First-principles data

Zr$_{4}$C$_{2}$As (Cmcm) was studied in DFT-r2SCAN, where its optical absorption per unit volume of a small spherical particle in water between 400 and 700 nm equals 14 μm²/μm³ and its optical absorption per unit volume of a small spherical particle in water between 700 and 1350 nm equals 5.7 μm²/μm³. YMgPt (Pnma) was studied in DFT-r2SCAN, where its optical absorption per unit volume of a small spherical particle in water between 400 and 700 nm equals 24 μm²/μm³ and its optical absorption per unit volume of a small spherical particle in water between 700 and 1350 nm equals 5.0 μm²/μm³. Within DFT-r2SCAN, LaPt$_{2}$ZnGa (I$\bar{4}$m2) is found to have an optical absorption per unit volume of a small spherical particle in water between 400 and 700 nm of 21 μm²/μm³ and an optical absorption per unit volume of a small spherical particle in water between 700 and 1350 nm of 5.0 μm²/μm³. Within DFT-r2SCAN, Y$_{3}$MgPt$_{12}$ (P4/mmm) is found to have an optical absorption per unit volume of a small spherical particle in water between 400 and 700 nm of 9.3 μm²/μm³ and an optical absorption per unit volume of a small spherical particle in water between 700 and 1350 nm of 6.0 μm²/μm³. Within DFT-r2SCAN, Ba$_{2}$TmReO$_{6}$ (Fm$\bar{3}$m) is found to have an optical absorption per unit volume of a small spherical particle in water between 400 and 700 nm of 0.14 μm²/μm³ and an optical absorption per unit volume of a small spherical particle in water between 700 and 1350 nm of 0.94 μm²/μm³. Nb7Ru6B8 (P6/m) was studied in DFT-r2SCAN, where its optical absorption per unit volume of a small spherical particle in water between 400 and 700 nm equals 8.3 μm²/μm³ and its optical absorption per unit volume of a small spherical particle in water between 700 and 1350 nm equals 2.8 μm²/μm³. Within DFT-r2SCAN, Hf3TiIr12 (P4/mmm) is found to have an optical absorption per unit volume of a small spherical particle in water between 400 and 700 nm of 9.2 μm²/μm³ and an optical absorption per unit volume of a small spherical particle in water between 700 and 1350 nm of 5.3 μm²/μm³. Ba$_{2}$RhGa$_{7}$ (P$\bar{4}$m2) was studied in DFT-r2SCAN, where its optical absorption per unit volume of a small spherical particle in water between 400 and 700 nm equals 16 μm²/μm³ and its optical absorption per unit volume of a small spherical particle in water between 700 and 1350 nm equals 4.7 μm²/μm³.